DFT results

Compound  Space group  Case  Functional  Remark  Formation energy with Fermi level at valence band top (charge +1) [eV]  Formation energy with Fermi level at valence band top (charge 0) [eV]  Formation energy with Fermi level at valence band top (charge -1) [eV]  Formation energy with Fermi level in mid gap [eV]
Ga7AlAs8  F-43m  O on As's site, an ordered alloy, on the 16e site with 1 Al + 3 Ga neighbours at a mean 2.45 Å, in the growth that favours it most, with chemical potentials relative to the elements of -5.28 eV for O and -0.9 eV for As  r2SCAN with HSE06 band edges  not checked against measurements  2.84  3.76  4.62  3.58